Simulation summary

According to rev-vdW-DF2, Mo(NH3)Cp2 adsorbed on Mo/N-terminated β-Mo2N(001) (remark: an adsorbate's ring lies on the surface, and has nearly left its metal) has a shortest Mo–N bond length between adsorbate and surface of 1.99 Å, a shortest bond from adsorbate Mo to surface Mo of 2.54 Å, a shortest C–Mo bond length between adsorbate and surface of 2.19 Å, a shortest H–Mo bond length between adsorbate and surface of 2.09 Å, a largest Mo-C bond length inside the adsorbate of 2.66 Å and a maximum C-C bond length within the adsorbate of 1.53 Å.